Computed values

r²SCAN shifted to the HSE06 gap predicts that Gd(TeO3)Br (Pnma) has a refractive index in the long-wavelength limit of 1.92, a high-frequency relative permittivity of 3.69, a n at 589 nm of 1.97, a static electronic birefringence of 0.105, a double refraction for 589 nm light of 0.119 and a reciprocal dispersive power of 28.